Calculated properties

Ru(0001)-p(2×2)-O (θ = 1/4, hcp sites), C atom (bonded to 3 H and C; one of 2 alike) of intact adsorbed Ru(EtCp)2, coverage 0.99 per nm²
functional: RPBE ΔSCF on r2SCAN+rVV10 geometries
remark: not checked against measurements; the hole is probably overscreened in this small cell
core-level C 1s binding-energy shift (relative to C bonded to 3 H and C in gaseous Ru(EtCp)2, after adding the adsorbate-free surface's work function): -0.24 eV

H interstitial in a metal–insulator–metal stack of amorphous Al2O3 with Pt(111) electrodes, 1.1 Å from the electrode's outer plane at interface 1, 9.9×10¹³ per cm²
functional: DFT-PBEsol
remark: one site in one model; not checked against measurements
E_f at the electrode's EF (H2 molecule reference): -0.57 eV

scission of surface-bound CHC into surface-bound CH and a carbon adatom on Ir(211)
functional: optB88-vdW//rev-vdW-DF2
remark: not checked against measurements
ΔE_rxn (species adsorbed separately): 0.19 eV

amorphous SiO2 with a surface OH concentration of 4.1 × 10¹⁴ cm⁻², etch step (*O)Si(OH)3 + HCOOH(g) → *OH + Si(OCHO)(OH)3(g) (HCOOH breaking the last Si-O back bond; once the site has reacted with 2 H2O), at the Si that starts bonded to O at 1.61, O at 1.61, O at 1.63 and O at 1.65 Å, whose 1.63 Å bond breaks, 1.45 nm² cell
functional: transition-state theory on HSE06-D3(BJ)//r2SCAN+rVV10
remark: r2SCAN+rVV10 missed its lab check on barriers; a higher saddle may lie on the way; one patch of a glass that a learned potential made; one site of one small amorphous model; the products lie above the transition state; the surface is metastable, as it has a lower form
log10 reaction rate (s⁻¹ per free site, from gas, 1 Torr, 250 °C): -9.1
log10 reaction rate (s⁻¹ per free site, from gas, 1 Torr, 600 °C): -5.5
decadic logarithm of the barrier-crossing rate constant in s⁻¹ from the adsorbed state at 25 °C: -18.2
decadic logarithm of the barrier-crossing rate constant in s⁻¹ from the adsorbed state at 250 °C: -5.4
decadic logarithm of the barrier-crossing rate constant in s⁻¹ from the adsorbed state at 600 °C: 1.4

outward diffusion of C at the Si-terminated PtSi(011) surface, axes b < a < c, 1.3 C atoms/nm², from its most stable site 2.37 to 4.73 Å deep to that up to 2.37 Å deep
functional: rev-vdW-DF2 + harmonic transition-state theory
remark: not checked against measurements
log10 k (k in s⁻¹) at 200 °C: 5.6
log10 k (k in s⁻¹) at 300 °C: 7.0
log10 k (k in s⁻¹) at 400 °C: 7.9

amorphous HfO2 with 6.7×10¹⁴ OH/cm², reaction [C2H5S]* + Hf(NMe2)4 → NMe2* + [C2H5S]Hf(NMe2)3 (Hf(NMe2)4 = tetrakis(dimethylamido)hafnium) at a full inhibitor layer of ethanethiol (bound by EtSH + OH* → C2H5S* + H2O; 3.3 per nm²), 1.19 nm² cell
functional: rev-vdW-DF2//r2SCAN+rVV10
remark: not checked against measurements; from a constrained structure, not a true saddle; one patch of a glass that a learned potential made; the products lie above the transition state
TS energy relative to separated reactants: 0.06 eV

Si(100)-2×1 with each dimer capped by one NH2 and one H and all NH2 aligned along one side of the row, etch step (*Si)2(*SiH)Si(NH2) + HCl(g) → (*Si)2(*SiH)SiCl + NH3(g) (HCl replacing NH2), 1.18 nm² cell
functional: r2SCAN+rVV10
change in outward dipole moment per cell after the reaction step and removal of any gaseous product, relative to the surface before the step: -0.15 e Å

gaseous TaCl5(thf), name: pentachloro(tetrahydrofuran)tantalum
functional: binary-encounter-Bethe (BEB) theory on Hartree-Fock orbitals with an ωB97M-V threshold
remark: not checked against measurements; its ionization threshold is unsure; Hartree-Fock's electronic state may differ from DFT's
electron-impact total ionization cross section (TICS) at 12 eV: 0.205 Å²
electron-impact total ionization cross section (TICS) at 15 eV: 2.66 Å²
electron-impact total ionization cross section (TICS) at 20 eV: 9.33 Å²
electron-impact total ionization cross section (TICS) at 30 eV: 18.9 Å²
electron-impact total ionization cross section (TICS) at 50 eV: 27.2 Å²
electron-impact total ionization cross section (TICS) at 70 eV: 29.1 Å²

dissociation of adsorbed CH2CHCHCH2 into adsorbed CH2CHCCH2 and H on Rh(111)
functional: r2SCAN+rVV10//rev-vdW-DF2
remark: not checked against measurements; the slab's lower magnetic state isn't used
ΔE_rxn (species adsorbed separately): -0.06 eV

gaseous ZnCl(NiPr2), name: chloro(diisopropylamido)zinc
functional: ωB97M-V//ωB97X-D3(BJ)
N(2p) character of the hole left by vertical ionisation: 75 %
C(2p) character of the hole left by vertical ionisation: 9 %
H(1s) character of the hole left by vertical ionisation: 9 %
hole-orbital RMS radius (vertical ionisation): 1.6 Å

Au3Cd in Pm-3m
functional: r2SCAN + SOC
remark: not checked against measurements
product of bulk resistivity and electron mean free path, ρ₀λ, for constant mean free path: 9.04 ×10⁻¹⁶ Ω m²

hydrolysis of the Si–H bond of Si(OH)F2-H in water, 3 further explicit waters, in pure water, associative path
functional: r2SCAN-D4/SMD//B3LYP-D4
remark: this method missed its lab check; the change with temperature is unreliable
log10 of the Eyring rate constant per bond (s⁻¹) in pure water at 80 °C: 3.8
log10 of the Eyring rate constant per bond (s⁻¹) in pure water at 160 °C: 4.1

Ir(CH2CHCH2)(CO)3 adsorbed at the (011) face of IrSi with Si termination (axis convention b < a < c)
functional: detailed balance with unit sticking on RPBE//rev-vdW-DF2
remark: the same calculation in rev-vdW-DF2 missed its lab check on binding energies
log10 of the desorption rate constant in s⁻¹ at 200 °C: 10.3
log10 of the desorption rate constant in s⁻¹ at 300 °C: 12.1
log10 of the desorption rate constant in s⁻¹ at 400 °C: 13.3

amorphous In-Ga-Zn oxide (In:Ga:Zn = 4:1:1), Zn atom (bonded to 5 O; 2.33 Å from the defect) at interstitial H (charge +1; as a hydroxyl; nearest metals Zn at 2.3 Å, In at 2.6 Å, Ga at 2.7 Å, In at 2.7 Å and In at 2.9 Å)
functional: LAK on r2SCAN geometries
remark: such values missed their lab check; a learned potential made the glass; includes a lasting rearrangement of the glass
⁶⁷Zn quadrupole coupling constant (C_Q): 9.3 MHz

fcc Al Σ7 (321)[-111] symmetrical tilt boundary containing Ga, substituting for Al 0.5 Å from the boundary plane, one solute atom per 1.19 nm²
functional: DFT-r2SCAN
remark: this method missed its lab check
segregation energy ΔE_seg from a bulk Al substitutional site (negative if bound): -0.29 eV

the reaction Mo(CO)2* → Mo(CO)* + CO* on Mo(321) precovered with 10.8 N per nm², 1.11 nm² cell
functional: RPBE//rev-vdW-DF2
remark: the surface itself rearranges; the layer rearranges into a higher form than its reference, and a lower one may exist; the layer has a lower arrangement that the search missed; the search may have missed a lower arrangement of the layer; only an estimate, as no saddle converged
Ea from the adsorbed reactant: 1.01 eV

cubic In2O3, Ni(In), charge 0, spin 1/2, on the In site with 6 O at a mean 2.18 Å, about Ci symmetry, nucleus: In with 6 O at 2.14 to 2.27 Å, 3.3 Å from the atom with the most spin, mean of 2 alike
functional: r2SCAN on HSE06 geometries
remark: the isotropic part lacks core polarization
¹¹⁵In isotropic hyperfine constant: -20.3 MHz
¹¹⁵In dipolar hyperfine coupling T (A∥ = A_iso + 2T): 0.70 MHz

amorphous In-Ga-Zn-O (In:Ga:Zn = 1:1:4), O atom (bonded to 1 In and 3 Zn; 3.02 Å from the defect) at interstitial H (charge -1; as H on metal; nearest metals Zn at 1.6 Å, Zn at 1.9 Å, Zn at 2.6 Å, Zn at 2.8 Å and Zn at 2.9 Å)
functional: LAK on r2SCAN geometries
remark: such values missed their lab check; a learned potential made the glass; usually not the lowest form at this charge; includes a lasting rearrangement of the glass
¹⁷O quadrupole coupling C_Q (eQV_zz/h): 2.15 MHz

wurtzite AlN in P63mc, B(Al)-C(N) associate, in its lowest form at each charge
functional: DD-r2SCAN
remark: not checked against measurements
lowest principal elastic dipole moment at charge 0 (positive sign: defect expands the lattice): -12.1 eV
second-largest principal component of the elastic dipole tensor for charge state 0 (positive if the defect expands the lattice): -7.3 eV
maximum eigenvalue of the elastic dipole tensor Pij for q = 0 (positive = expansive): -5.6 eV

hexagonal wurtzite ZnO(0001) surface hydroxylated with 5.6 bridge-bonded OH per nm², reaction O-ZnEt* + O → O-Zn(CH2CH2)* + OH (hydrogen abstraction by a radical; following O-H* + ZnEt2 → O-ZnEt* + C2H6; the grafted Zn is bonded to one O and one OH of the surface), 1.08 nm² cell
functional: RPBE//r2SCAN+rVV10
remark: not checked against measurements; charge probably enters the slab's conduction band, so it's sensitive to the k-mesh and method; the polar slab has an unscreened field
reaction energy ΔE, separated reactants → separated products: -0.83 eV
energy of the separated products relative to the separated reactants, at the best site found: -0.88 eV

amorphous-phase InGaZnO4, Zn atom (neighbours O at 1.97, 1.99 and 2.00 Å; H at 1.63 Å; nearest metal Zn at 2.71 Å; 1.63 Å from the defect) at an O vacancy holding two H (charge +1; as two H on metals; the missing O was bonded to 1 Ga and 3 Zn; nearest metals Zn at 1.8 Å, Zn at 1.9 Å, Zn at 2.6 Å, Ga at 3.1 Å and In at 3.4 Å)
functional: HSE06 on r2SCAN geometries
remark: a learned potential made the glass; the structure isn't a minimum in HSE06; the isotropic part lacks core polarization; this form is never the stable one in HSE06
contact hyperfine coupling to the Zn-67 nucleus: 35.5 MHz
smallest-magnitude principal value of the ⁶⁷Zn hyperfine tensor: 32.6 MHz
intermediate-magnitude principal component of the zinc-67 hyperfine interaction: 33.1 MHz
principal ⁶⁷Zn hyperfine coupling constant of largest magnitude: 41.0 MHz

Nb in Im-3m, freestanding [110]-oriented nanowire, 0.63 nm in diameter,, 8 atoms per repeat, 300 K, current along the wire
functional: PBEsol + non-self-consistent spin-orbit coupling on rescaled r2SCAN geometries
remark: not checked against measurements; very sensitive to the Fermi level
ballistic conductance for a Fermi level shift of -0.2 eV: 6.19 G₀
ballistic conductance for a Fermi level shift of -0.1 eV: 5.08 G₀
ballistic conductance for a Fermi level shift of +0.1 eV: 4.38 G₀
ballistic conductance for a Fermi level shift of +0.2 eV: 5.07 G₀

HNEtMe adsorbed on bare RuAl(110), coverage 1.00 per nm², intact
functional: r2SCAN+rVV10
remark: this method missed its lab check
adsorption energy E_ads (negative = exothermic): -1.49 eV

the gas-phase reaction Zn(allyl)Me → ZnMe + allyl
functional: PBE0-D3(BJ)
shortest Zn–C bond distance to the departing ligand in the reactant: 1.949 Å
longest Zn-C bond length to the leaving ligand in the reactant: 3.700 Å
total Wiberg-Mayer bond order to the leaving ligand: 0.54
k_rel (relaxed force constant) of the bond undergoing dissociation: 208 N/m
net Bader charge on the leaving group in the reactant: -0.43 e
bond snapping energy (electronic, unrelaxed fragments): 299 kJ mol⁻¹

amorphous In-Ga-Zn-O (In:Ga:Zn = 1:3:2), O atom (bonded to 1 In and 2 Ga; 3.11 Å from the defect) at an O vacancy (charge 0; the missing O was bonded to 2 In and 1 Ga; nearest metals Ga at 1.6 Å, In at 1.7 Å, In at 2.2 Å, Zn at 2.7 Å and Ga at 2.7 Å)
functional: DFT-r2SCAN
remark: such values missed their lab check; a learned potential made the glass
¹⁷O quadrupole coupling C_Q (eQV_zz/h): 6.05 MHz
electric field gradient asymmetry parameter: 0.40

gaseous tfac, name: the neutral radical of the trifluoroacetylacetonato ligand
functional: ωB97M-V//ωB97X-D3(BJ)
adiabatic electron affinity: 3.43 eV

magnesium-doped tetragonal ZrO2 (space group P42/nmc) with Mg on 9.38% of its cation sites and compensating vacancies on 4.69% of its O sites, stress-free, one quasi-random Zr29Mg3O61 cell
functional: r2SCAN+rVV10
remark: not checked against measurements
K_VRH: 185 GPa
arithmetic mean of the Voigt and Reuss shear moduli: 67 GPa

the aqueous cleavage of the Si-Si bond of Si(OH)3-SiH3 (a cluster model of silicon) by two HF, 3 further explicit waters, etchant at 1 mol/L, its parts already together, associative path
functional: ωB97M-V/SMD//B3LYP-D4
remark: this method missed its lab check
Gibbs energy of activation at 25 °C taken as the largest increase from the reactants or any preceding minimum: 78.6 kJ mol⁻¹
log10 of the pseudo-first-order Eyring rate constant per bond in s⁻¹ at 25 °C and 1 mol/L preassociated etchant: -1.0

normal As–As bond in the vicinity of the In0.5Ga0.5As(001)/Al2O3 interface (In0.5Ga0.5As with As termination), 1.2 Å into the In0.5Ga0.5As from interface 1, the upper As-terminated (001) face of In0.5Ga0.5As against Al2O3, total charge 0, reaction: among the atoms of As-As + H2O, a step that breaks As-Al and O-H and forms As-H
functional: HISS
remark: one path at one site in one model; not checked against measurements
energy change from the isolated neutral site and gaseous H2O to the initial state: -0.22 eV
final-state energy, EFS, with the bare neutral site and H2O in the gas phase as the energy zero: -0.74 eV

BHN(C(CH3)(NCH3))(CH3) adsorbed on Cu(111)
functional: rev-vdW-DF2
total net Bader charge summed over the adsorbate atoms: -0.17 e
ΔWF on adsorption, 0.9 nm² per adsorbate: -1.77 eV
highest unscaled harmonic adsorbate frequency ω_max: 3068 1/cm

amorphous In-Ga-Zn oxide (In:Ga:Zn = 2:1:3), O atom (bonded to 2 In and 1 Zn; to 2 In and 2 Zn without the defect; 2.73 Å from the defect) at an O vacancy holding two H (charge 0; as two H on metals; the missing O was bonded to 1 In, 1 Ga and 2 Zn; nearest metals Ga at 1.9 Å, Zn at 2.1 Å, Zn at 2.1 Å, In at 2.4 Å and Zn at 3.3 Å)
functional: DFT-r2SCAN
remark: such values missed their lab check; a learned potential made the glass
¹⁷O quadrupole coupling C_Q (eQV_zz/h): 4.96 MHz
electric field gradient asymmetry parameter: 0.15

sinoite (Si2N2O), Sn(Si), charge -1, spin 1/2, about C1 symmetry, nucleus: N with 2 Si at 1.66 Å and 1 Sn at 2.07 Å, 2.07 Å from the atom with the most spin
functional: PBEsol on HSE06 geometries
remark: this charge is never the stable one
isotropic ¹⁴N hfcc: 50.2 MHz
dipolar hyperfine coupling T of ¹⁴N (A∥ = A_iso + 2T): 7.30 MHz
¹⁴N nuclear quadrupole coupling constant: -1.71 MHz
Voronoi spin population of the atom: 0.156 electrons